crystal  symmetry  system  method  remark  result  experimental value
Hf2S3Se3Zr  Cm  -  r²SCAN  doubtful: it includes the strain energy of another functional's geometry  formation energy per atom -1.7 eV atom⁻¹  -
Ga3AlN2P2  Cm  (010) surface, 3.5 Å film  PBEsol  -  valence band maximum below the vacuum level 5.8 eV  -
tungsten disulfide  P63/mmc  -  PBE  doubtful: it includes the strain energy of another functional's geometry  formation energy per atom -0.9 eV atom⁻¹  formation enthalpy = -259.4 kJ/mol (C7, 298.15 K)
PbSnTe2  C2/m  (010) surface, d_slab = 6.9 Å  PBE  -  mean nearest-neighbour (NN) spacing 3.140 Å; slab thickness between the outermost nuclei 4.521 Å; shortest interatomic distance 3.102 Å  -
NbS2Se2Ta  C2/m  -  PBE+D3(BJ)  -  formation energy per atom -1.0 eV atom⁻¹  -
rock-salt TiN  Fm-3m  (001) surface, 8.4 Å film  PBE  -  density of electronic states g(E) within roughly 0.2 eV on either side of the Fermi level 0.556 states/eV per atom  -
Hf9Zr  P-6m2  neutral zirconium vacancy, supercell of 40 atoms, under zirconium-rich conditions  LDA  doubtful: it includes the strain energy of another functional's geometry  defect formation enthalpy ΔH_f 2.5 eV  -
Ge5STe4  Cm  (010) surface, d_slab = 4.1 Å  r²SCAN  -  CBM depth below vacuum 3.9 eV  -
NbW  P21/m  (001) surface, d_slab = 21.2 Å  PBE  -  workfunction 3.7 eV  -
As2In4PSb  Cmmm  -  PBEsol  -  density of electronic states g(E) within roughly 0.4 eV on either side of the Fermi level 0.488 states/eV per atom  -
AlAs2BInP  C2221  -  PBE  -  average distance from Al to its 4 nearest neighbors 2.405 Å  -
skippenite (Bi2Se2Te)  -  2D sheet, 2 layers thick  LDA  -  CBM depth below vacuum 5.1 eV  -
Mo6W  C2/m  -  PET-OMAD-S (machine-learned potential)  -  atomic volume 15 Å³ per atom  -
potassium iodide  Pm-3m  (110) surface, d_slab = 6.1 Å  r2SCAN+D4  -  valence band maximum below the vacuum level 5.4 eV  KI (Fm-3m): ionisation energy = 7.19 eV (photoelectric threshold)
AlGaN2  P3m1  (11-20) surface, d_slab = 9.5 Å  PBE  -  CBM depth below vacuum 3.6 eV  -
HfSnS4  P-3m1  -  PBE0  -  theoretical widest gap in the density of states around E_F 2.528 eV; theoretical HOMO-LUMO gap 2.528 eV  -